DFT results

r2SCAN+U shifted to the HSE06 gap predicts that Ba2VOF6 (space group Cc) has a refractive index at long wavelengths of 1.63, an electronic permittivity of 2.67, a refractive index at 589 nm of 1.65, a birefringence at long wavelengths of 0.152, a birefringence at 589 nm of 0.167 and a Abbe number of 52. r2SCAN+rVV10 shifted to the HSE06 gap predicts that CsLiMgS2 (space group C2/m) has a refractive index at long wavelengths of 1.94, an electronic permittivity of 3.78, a refractive index at 589 nm of 2.00, a birefringence at long wavelengths of 0.013, a birefringence at 589 nm of 0.013 and a Abbe number of 24. r2SCAN+U+rVV10 shifted to the HSE06 gap gives RbCaMnBr5 (space group C2/c) a refractive index at long wavelengths of 1.72, an electronic permittivity of 2.96, a refractive index at 589 nm of 1.75, a birefringence at long wavelengths of 0.025, a birefringence at 589 nm of 0.028 and a Abbe number of 33. r2SCAN+rVV10 shifted to the HSE06 gap predicts that Na2Ge2Se5 (space group Pna21) has a refractive index at long wavelengths of 2.44, an electronic permittivity of 5.96, a refractive index at 589 nm of 2.68, a birefringence at long wavelengths of 0.111, a birefringence at 589 nm of 0.154 and an onset of direct absorption at 1 per μm of 2.48 eV. r2SCAN+U shifted to the HSE06 gap gives TlSrUCl6 (space group P-31c) a refractive index at long wavelengths of 1.73, an electronic permittivity of 2.99, a refractive index at 589 nm of 1.77, a birefringence at long wavelengths of 0.029, a birefringence at 589 nm of 0.032 and a Abbe number of 18. r2SCAN shifted to the HSE06 gap predicts that RbSr2CdF8 (space group Pmmm) has a refractive index at long wavelengths of 1.49, an electronic permittivity of 2.22, a refractive index at 589 nm of 1.51, a birefringence at long wavelengths of 0.103, a birefringence at 589 nm of 0.117 and an onset of direct absorption at 1 per μm of 2.86 eV. r2SCAN shifted to the HSE06 gap gives La5Ge3N9 (space group Aea2) a refractive index at long wavelengths of 2.53, an electronic permittivity of 6.39, a refractive index at 589 nm of 2.65, a birefringence at long wavelengths of 0.075, a birefringence at 589 nm of 0.092 and a Abbe number of 16. r2SCAN+rVV10 shifted to the HSE06 gap predicts that SrAgSbTe3 (space group P2_1/m) has a refractive index at long wavelengths of 3.61, an electronic permittivity of 13.0, a refractive index at 589 nm of 4.67, a birefringence at long wavelengths of 0.207, a birefringence at 589 nm of 0.518 and an onset of direct absorption at 1 per μm of 1.48 eV. r2SCAN shifted to the HSE06 gap gives TlAlTiO4 (space group Imm2) a refractive index at long wavelengths of 1.87, an electronic permittivity of 3.50, a refractive index at 589 nm of 1.91, a birefringence at long wavelengths of 0.043, a birefringence at 589 nm of 0.047 and a Abbe number of 29. r2SCAN+rVV10 shifted to the HSE06 gap gives C12H14CuF3O2 (space group P-1) a refractive index at long wavelengths of 1.70, an electronic permittivity of 2.88, a refractive index at 589 nm of 1.74, a birefringence at long wavelengths of 0.330, a birefringence at 589 nm of 0.392 and a Abbe number of 21. r2SCAN+rVV10 shifted to the HSE06 gap predicts that Na2YUTe4 (space group P2/m) has a refractive index at long wavelengths of 2.83, an electronic permittivity of 8.00, a refractive index at 589 nm of 2.53, a birefringence at long wavelengths of 0.500, a birefringence at 589 nm of 0.248 and an onset of direct absorption at 1 per μm of 0.87 eV. r2SCAN shifted to the HSE06 gap + SOC gives Cs4BeBi2 (space group R-3m) a refractive index at long wavelengths of 2.42, an electronic permittivity of 5.87, a refractive index at 589 nm of 2.96, a birefringence at long wavelengths of 0.374, a birefringence at 589 nm of 0.815 and an onset of direct absorption at 1 per μm of 1.51 eV. r2SCAN+U shifted to the HSE06 gap predicts that K3U2ZrO9 (space group P3m1) has a refractive index at long wavelengths of 2.02, an electronic permittivity of 4.06, a refractive index at 589 nm of 2.07, a birefringence at long wavelengths of 0.004, a birefringence at 589 nm of 0.006 and a Abbe number of 25. r2SCAN shifted to the HSE06 gap gives LiAg2AsO4 (space group I-4) a refractive index at long wavelengths of 1.91, an electronic permittivity of 3.64, a refractive index at 589 nm of 1.97, a birefringence at long wavelengths of 0.026, a birefringence at 589 nm of 0.034 and an onset of direct absorption at 1 per μm of 2.72 eV. r2SCAN+U+rVV10 shifted to the HSE06 gap gives K3Ti2Cl9 (space group Cmc2_1) a refractive index at long wavelengths of 1.77, an electronic permittivity of 3.14, a refractive index at 589 nm of 1.82, a birefringence at long wavelengths of 0.028, a birefringence at 589 nm of 0.046 and an onset of direct absorption at 1 per μm of 2.70 eV. r2SCAN+rVV10 shifted to the HSE06 gap predicts that CsRb3W2S8 (space group P-3m1) has a refractive index at long wavelengths of 2.07, an electronic permittivity of 4.28, a refractive index at 589 nm of 2.24, a birefringence at long wavelengths of 0.006, a birefringence at 589 nm of 0.027 and a Abbe number of 6.5. r2SCAN shifted to the HSE06 gap predicts that K2BaPu2O7 (space group I4/mmm) has a refractive index at long wavelengths of 2.04, an electronic permittivity of 4.15, a refractive index at 589 nm of 2.13, a birefringence at long wavelengths of 0.096, a birefringence at 589 nm of 0.144 and an onset of direct absorption at 1 per μm of 2.70 eV. r2SCAN+rVV10 shifted to the HSE06 gap gives RhF5 (space group C2/c) a refractive index at long wavelengths of 2.18, an electronic permittivity of 4.75, a refractive index at 589 nm of 2.18, a birefringence at long wavelengths of 0.226, a birefringence at 589 nm of 0.413 and an onset of direct absorption at 1 per μm of 1.75 eV. r2SCAN shifted to the HSE06 gap predicts that TbAgSe2 (space group I4_1md) has a refractive index at long wavelengths of 2.75, an electronic permittivity of 7.56, a refractive index at 589 nm of 3.05, a birefringence at long wavelengths of 0.114, a birefringence at 589 nm of 0.155 and an onset of direct absorption at 1 per μm of 2.57 eV. r2SCAN+rVV10 shifted to the HSE06 gap predicts that Rb3NbS4 (space group Pnma) has a refractive index at long wavelengths of 2.05, an electronic permittivity of 4.18, a refractive index at 589 nm of 2.16, a birefringence at long wavelengths of 0.024, a birefringence at 589 nm of 0.029 and a Abbe number of 12. r2SCAN shifted to the HSE06 gap predicts that NaBa3Y3Si6O20 (space group Ama2) has a refractive index at long wavelengths of 1.67, an electronic permittivity of 2.80, a refractive index at 589 nm of 1.69, a birefringence at long wavelengths of 0.009, a birefringence at 589 nm of 0.009 and a Abbe number of 64. r2SCAN shifted to the HSE06 gap gives Pb2PtO4 (space group Pbam) a refractive index at long wavelengths of 2.50, an electronic permittivity of 6.24, a refractive index at 589 nm of 2.75, a birefringence at long wavelengths of 0.141, a birefringence at 589 nm of 0.143 and an onset of direct absorption at 1 per μm of 2.13 eV. r2SCAN shifted to the HSE06 gap predicts that MgS (space group P63mc) has a refractive index at long wavelengths of 1.97, an electronic permittivity of 3.87, a refractive index at 589 nm of 2.02, a birefringence at long wavelengths of 0.007, a birefringence at 589 nm of 0.008 and a Abbe number of 25. In experiments on MgS (Fm-3m), the refractive index is 2.271 (at 589 nm, 298 K). In experiments on MgS (rock-salt, Fm-3m), the electronic permittivity is 5.11. r2SCAN+U shifted to the HSE06 gap gives LaBiMn2O6 (space group Pmc2_1) a refractive index at long wavelengths of 2.50, an electronic permittivity of 6.25, a refractive index at 589 nm of 2.78, a birefringence at long wavelengths of 0.121, a birefringence at 589 nm of 0.251 and an onset of direct absorption at 1 per μm of 2.34 eV. r2SCAN shifted to the HSE06 gap predicts that NaGaPH (space group P3m1) has a refractive index at long wavelengths of 2.48, an electronic permittivity of 6.16, a refractive index at 589 nm of 2.67, a birefringence at long wavelengths of 0.322, a birefringence at 589 nm of 0.417 and a Abbe number of 10. r2SCAN+rVV10 shifted to the HSE06 gap gives CsGeI2Br (space group Cm) a refractive index at long wavelengths of 2.55, an electronic permittivity of 6.52, a refractive index at 589 nm of 3.05, a birefringence at long wavelengths of 0.510, a birefringence at 589 nm of 0.961 and an onset of direct absorption at 1 per μm of 1.21 eV. r2SCAN shifted to the HSE06 gap gives Na4RhPu3S8 (space group R-3m) a refractive index at long wavelengths of 2.71, an electronic permittivity of 7.37, a refractive index at 589 nm of 2.11, a birefringence at long wavelengths of 0.596, a birefringence at 589 nm of 0.298 and an onset of direct absorption at 1 per μm of 1.48 eV. r2SCAN+U shifted to the HSE06 gap gives RbMnCrF6 (space group P312) a refractive index at long wavelengths of 1.43, an electronic permittivity of 2.06, a refractive index at 589 nm of 1.44, a birefringence at long wavelengths of 0.020, a birefringence at 589 nm of 0.022 and a Abbe number of 66. r2SCAN+U shifted to the HSE06 gap gives RbAcCoO4 (space group P2_1/m) a refractive index at long wavelengths of 1.89, an electronic permittivity of 3.57, a refractive index at 589 nm of 1.97, a birefringence at long wavelengths of 0.122, a birefringence at 589 nm of 0.151 and a Abbe number of 14. r2SCAN+rVV10 shifted to the HSE06 gap gives Rb3Pr2TbS6 (space group C2/m) a refractive index at long wavelengths of 2.16, an electronic permittivity of 4.65, a refractive index at 589 nm of 2.26, a birefringence at long wavelengths of 0.104, a birefringence at 589 nm of 0.132 and a Abbe number of 14. r2SCAN shifted to the HSE06 gap gives Na2Fe2OSe2 (space group I4/mmm) a refractive index at long wavelengths of 2.25, an electronic permittivity of 5.06, a refractive index at 589 nm of 2.36, a birefringence at long wavelengths of 0.105, a birefringence at 589 nm of 0.149 and a Abbe number of 14. r2SCAN+rVV10 shifted to the HSE06 gap predicts that C26H36N2O6P2 (space group P-1) has a refractive index at long wavelengths of 1.65, an electronic permittivity of 2.72, a refractive index at 589 nm of 1.67, a birefringence at long wavelengths of 0.141, a birefringence at 589 nm of 0.156 and a Abbe number of 40.